Simulation summary

We ran DFT-HSE06 on an Al₂BaGe₂(100) slab (No. 139) (8.5 Å film) and found that its calculated energy band gap is 0.00 eV.

When a Ru₃Ta₂(110) slab (No. 139) (8.9 Å film) is calculated with DFT-r2SCAN, the calculated energy band gap is 0.00 eV.